{"formula": "Ba3Ir2Ga", "sg": "P-31m", "xc": "r²SCAN", "density [g/cm³]": 7.69, "energy above competing phases [meV/atom]": 6, "cohesive energy [eV/atom]": 4.28, "states at Fermi level [per eV per atom]": 0.61}
{"formula": "YTaC2", "sg": "Fd-3m", "xc": "r²SCAN", "density [g/cm³]": 9.27, "energy above competing phases [meV/atom]": 12, "cohesive energy [eV/atom]": 7.45, "states at Fermi level [per eV per atom]": 0.14}
{"formula": "CsRb2KF4", "sg": "P4/mmm", "xc": "BEEF-vdW", "density [g/cm³]": 3.44}
{"formula": "Pt2IrGa", "sg": "P4/nmm", "xc": "r²SCAN", "density [g/cm³]": 18.45, "energy above competing phases [meV/atom]": 133, "cohesive energy [eV/atom]": 5.63, "states at Fermi level [per eV per atom]": 0.57}